Computed values

r²SCAN+rVV10 run on β-Ga₂O₃(010) slab with a fluorinated surface holding 11.6 F per nm², ligand transfer F* + PCl3 → Cl* + PFCl2, which hands Cl to a top Ga atom (originally bonded to 3 F and 2 O), 1.37 nm² slab cell (remark: the surface is metastable, as it has a lower form) finished: chlorine-gallium distance in the transition-state geometry, for the bond that forms = 2.24 Å, phosphorus-fluorine distance in the transition-state geometry, for the bond that forms = 2.26 Å, phosphorus-chlorine distance in the transition-state geometry, for the bond that breaks = 2.55 Å, lower bound on the imaginary-mode wavenumber of the transition state = 53 cm-1